Computed values

The reaction PhNMe2 → C8H10N* + H* (by C-H scission; PhNMe2 = N,N-dimethylaniline) on clean W(110) (surface cell area 1.13 nm²) was studied in r²SCAN+rVV10 (remark: not checked against measurements), where its adsorbed-product state energy with respect to the isolated reactants equals -4.55 eV.

AlBrI* dissociation to AlBr* + I* on the Al3Sc(111) surface exposing both Al and Sc was studied in optB88-vdW//rev-vdW-DF2 (remark: this method puts whole depositions too far uphill), where its surface reaction energy ΔE, each adsorbate in its own cell equals -0.19 eV.

Within optB88-vdW//r²SCAN+rVV10, the reaction MoF6 → MoF5* + F* on clean Ru(0001) (surface cell area 1.01 nm²) (remark: not checked against measurements) is found to have an E(adsorbed products) − E(separated reactants), with the surface annealed of -2.15 eV.

The reaction SiH2Cl2 → SiH2Cl* + Cl* on bare Si0.5Ge0.5(100), with buckled dimers (p(2×2)) (1.22 nm² cell) was studied in HSE06-D3(BJ)//r²SCAN+rVV10 (remark: not checked against measurements; one random arrangement of the alloy), where its adsorbed-product state energy with respect to the isolated reactants equals -2.00 eV.